Simulation summary

Q: What does r2SCAN give for Ba8Sr6Ir (No. 148)?
A: The density of electronic states g(E) within roughly 0.4 eV on either side of the Fermi level is 1.229 states/eV per atom.

Q: What does r2SCAN give for Ru2Rh2Co3 (No. 8)?
A: The density of electronic states g(E) within roughly 0.4 eV on either side of the Fermi level is 1.039 states/eV per atom, the spin polarization near the Fermi level is -33.25 % and the maximum site-projected spin moment is 2.068 Bohr magnetons.

Q: What does r2SCAN give for Ti11PdIr4 (C2) (middle pair)?
A: The density of electronic states g(E) within roughly 0.4 eV on either side of the Fermi level is 1.048 states/eV per atom and the energy of the pair relative to the two isolated defects is 0.116 eV.

Task: estimate the HSE06 result for a phosphorus dopant on a boron site in Sr2Pt6BSb (No. 166) (1 out of 4).
Answer: density of electronic states g(E) within roughly 0.4 eV on either side of the Fermi level 0.333 states/eV per atom

Task: estimate the r2SCAN result for Zr3RhCu2Al3 (P-62m) (remark: doubtful: the average over energy may be far from the value at the Fermi level itself, and can even change the other way).
Answer: density of electronic states g(E) within roughly 0.4 eV on either side of the Fermi level 0.683 states/eV per atom

Task: estimate the BEEF-vdW result for TiPtTe4 (P-3m1).
Answer: density of electronic states g(E) within roughly 0.4 eV on either side of the Fermi level 0.548 states/eV per atom

Q: What does GFN1-xTB (tight binding) give for Si4C (No. 44)?
A: The density of electronic states g(E) within roughly 0.4 eV on either side of the Fermi level is 0.081 states/eV per atom.

Q: What does HSE06 give for a lead dopant on an antimony site in Zr6RhSb2 (No. 157) (1 out of 6)?
A: The density of electronic states g(E) within roughly 0.4 eV on either side of the Fermi level is 0.612 states/eV per atom.

Task: estimate the HSE12 result for a lanthanum dopant on an yttrium site (15-fold site) in Y5AgZn2 (No. 69) (1 out of 20).
Answer: density of electronic states g(E) within roughly 0.4 eV on either side of the Fermi level 0.741 states/eV per atom

Task: estimate the LDA result for a selenium dopant on a sulfur site in 1T-NbS2 (12.5% Se-doped).
Answer: density of electronic states g(E) within roughly 0.4 eV on either side of the Fermi level 0.494 states/eV per atom

Task: estimate the rMS-RPBEl result for Ta3Nb3S8 (No. 6).
Answer: density of electronic states g(E) within roughly 0.4 eV on either side of the Fermi level 0.415 states/eV per atom

Task: estimate the r2SCAN+D3(BJ)-ATM result for neutral interstitial boron in MgHfPt14 (No. 123) (cell size N_atoms = 32).
Answer: density of electronic states g(E) within roughly 0.4 eV on either side of the Fermi level 0.916 states/eV per atom

Q: What does r2SCAN+rVV10 give for MgMnP (P4/nmm)?
A: The density of electronic states g(E) within roughly 0.4 eV on either side of the Fermi level is 0.374 states/eV per atom, the spin polarization near the Fermi level is 35.92 % and the maximum site-projected spin moment is 2.420 Bohr magnetons.

Q: What does PBEsol give for a neutral Rh vacancy (site 1 of 2) in MgWRh6 (P4/mmm) (32-atom cell)?
A: The density of electronic states g(E) within roughly 0.4 eV on either side of the Fermi level is 0.890 states/eV per atom.

Q: What does PBEsol give for Sc8C3Se4O (No. 166)?
A: The density of electronic states g(E) within roughly 0.4 eV on either side of the Fermi level is 0.279 states/eV per atom.

Task: estimate the optB88-vdW result for Li substituting for Ni in V6PtNi (Pm-3) (1 in 4).
Answer: density of electronic states g(E) within roughly 0.4 eV on either side of the Fermi level 1.226 states/eV per atom